First-principles data

iron(III) oxide (space group C2/m)
functional: HSE06 hybrid DFT
calculated electronic band gap: 2.47 eV
experiment: Fe2O3 (α): band gap 2.2 eV (n-type)